Calculated properties

r²SCAN run on La2GaN3 (space group C2/c, #15) finished: Pugh's ratio B/G = 2.06, longitudinal sound velocity = 5.61 km s⁻¹, transverse acoustic velocity = 3.04 km s⁻¹, average elastic wave velocity v_m = 3.40 km s⁻¹, Θ_D = 405 K, κ_ph,min = 1.0 W/m·K
r²SCAN+U+rVV10 run on Mn2PdO6 (space group C2/m) finished: Pugh's ratio B/G = 1.58, longitudinal sound velocity = 5.26 km s⁻¹, transverse acoustic velocity = 3.08 km s⁻¹, average elastic wave velocity v_m = 3.42 km s⁻¹, Θ_D = 460 K, κ_ph,min = 1.3 W/m·K
r²SCAN run on Zr2Se3 (space group C2/c, #15) (remark: metallic, and in good metals electrons carry most of the heat) finished: Pugh's ratio B/G = 1.66, longitudinal sound velocity = 4.87 km s⁻¹, transverse acoustic velocity = 2.81 km s⁻¹, average elastic wave velocity v_m = 3.12 km s⁻¹, Θ_D = 326 K, κ_ph,min = 0.72 W/m·K
r²SCAN run on Fe4Al3B2 (space group P4/mmm, #123) (remark: metallic, and in good metals electrons carry most of the heat) finished: Pugh's ratio B/G = 1.34, longitudinal sound velocity = 7.94 km s⁻¹, transverse acoustic velocity = 4.86 km s⁻¹, average elastic wave velocity v_m = 5.36 km s⁻¹, Θ_D = 739 K, κ_ph,min = 2.1 W/m·K